Calculated properties

CoSiY in P4/nmm by r2SCAN → B_0 96 GPa
MnPdGe in P-62m by r2SCAN → B_0 119 GPa
zirconium chloronitride in R-3m by r²SCAN+D4 → B_0 48 GPa
La4MgMo2O12 in C2/m by r²SCAN+U → B_0 121 GPa
TiO in P-62m by r²SCAN+rVV10 → B_0 239 GPa
schafarzikite-type NiO4Sb2 by r²SCAN+U+rVV10 → B_0 69 GPa
BCu8Nb4O32Sr8Y3 in P1 by r²SCAN+U → B_0 124 GPa
Cu3LiTe4Ti in P-43m by r2SCAN → B_0 41 GPa
SbSc3Se2 in Immm by r2SCAN → B_0 80 GPa
NaPbBi2 in Cmm2 by r2SCAN → B_0 36 GPa
COTi4 in I-4m2 by r2SCAN → B_0 176 GPa
InGa2AlO6 in Pna21 by r2SCAN → B_0 119 GPa
Bi2S4Sn in R-3m by r²SCAN+rVV10 → B_0 39 GPa
cupric selenite in P-1 by r2SCAN → B_0 25 GPa
Fe2WO6 in P42/mnm by r2SCAN → B_0 207 GPa
AuV5 in Cmmm by r2SCAN → B_0 150 GPa